Task: estimate the HSE result for Na2AlGeO3N (Pmn21).
Answer: total magnetic moment per atom 0.00 μB/atom

Task: estimate the r²SCAN result for Zr8S (P63/mcm).
Answer: enthalpy of formation -0.20 eV/atom

Task: estimate the r²SCAN result for Sc2MgIr2Sb2 (I-42d).
Answer: calculated density 9.27 g/cc, formation energy ΔEcp relative to the most competing phases 49 meV atom⁻¹ and atomisation energy per atom 5.00 eV/atom

Q: What does r²SCAN's bands fitted to HSE06's (with spin-orbit coupling) give for CuAu-ordered CuInS2 (P-4m2)?
A: The Eg of the adopted band structure in HSE06 with spin-orbit interaction is 1.19 eV.